First-principles data

HSE gives LuI3 in R-3 a calculated least direct gap of 4.22 eV. Measurements on it find a band gap of 4.2 eV.
HSE predicts that Li<sub>2</sub>Mo<sub>3</sub>Se<sub>4</sub> in P1 has a calculated least direct gap of 2.10 eV.
HSEsol predicts that LiMgP in P-43m has a calculated least direct gap of 2.18 eV, a density of 1.93 g/cm³ and an energy above competing phases of 22 meV/atom.
HSE06+D3 gives Pb<sub>2</sub>SbO<sub>3</sub>Cl in R3 a calculated least direct gap of 3.30 eV, a density of 6.73 g/cm³ and an energy above competing phases of 164 meV/atom.
HSE gives Pb2BiVO6 in Cmc21 a calculated least direct gap of 3.98 eV.
HSE gives SrCaMgP2 in Cmc21 a calculated least direct gap of 2.28 eV and a density of 2.81 g/cm³.
HSE gives ZnIn<sub>3</sub>SnN<sub>5</sub> in Cm a calculated least direct gap of 0.32 eV.
HSE gives CuIn<sub>3</sub>P<sub>2</sub>Te<sub>2</sub> in P-4m2 a calculated least direct gap of 0.75 eV.